Computed values

compound, symmetry, case, theory, remark, "phonon thermal conductivity κph in the direction where it is highest, from the Boltzmann equation with r2SCAN+U at 300 K [W m⁻¹ K⁻¹]", r2SCAN+U BTE mean phonon thermal conductivity at 300 K neglecting phonon-isotope scattering [W m⁻¹ K⁻¹], r2SCAN+U phonon thermal conductivity in the a direction at 300 K from Boltzmann transport theory [W m⁻¹ K⁻¹], "κ_lat,b (300 K, BTE, r²SCAN+U) [W m⁻¹ K⁻¹]", phonon thermal conductivity in the c direction at 300 K from the BTE with r2SCAN+U force constants [W m⁻¹ K⁻¹]
MgNiO2, R-3m, temperature: 300, r2SCAN+U, without scattering by spins, 26.85, 26.71, 26.85, 26.85, 21.84